Calculated properties

AgCuPtSn in F4̄3m
functional: LDA
remark: doubtful: it includes the strain energy of another functional's geometry
ΔHf: -0.1 eV atom⁻¹